DFT results

| formula | functional | remark | Schottky barrier Φn [eV] | Schottky barrier Φp [eV] |
|---|---|---|---|---|
| P42/mnm RuO2(101) on C2/m AlWO4(20-1) | r2SCAN+rVV10 with HSE06 band edges | this method failed a lab check: a barrier's change between two metals on one substrate | 0.334 | 2.00 |